Simulation summary

At the rev-vdW-DF2 level, the band of the symmetric C-H stretch of CH3 bonded to C (one mode per cell) at the reacting site after the step Si-H* + Si(nPr)Cl3 → Si-Si(nPr)Cl2* + HCl on Si(100)-(2×1), with one H on each dimer atom (1.2 nm² cell) (remark: the product may have lower forms) shows a mean bond distance of the stretching bonds of 1.102 Å. According to rev-vdW-DF2, the band of the antisymmetric C-H stretch of CH3 bonded to Si (4 modes per cell) at the reacting site after the step O-H* + SiMe3Cl → O-SiMe2Cl* + CH4 on α-cristobalite SiO2(101) surface with 4.9 single silanol groups per nm² (computational cell 1.6 nm² in area) (remark: the product may have lower forms) has a mean bond distance of the stretching bonds of 1.102 Å.